Sc8CdAg3 in C2/m by DFT (LDA) (remark: doubtful: it includes the strain energy of another functional's geometry) -> mixing energy relative to Sc2Cd and Sc2Ag in the I4/mmm structure 10.80 meV/atom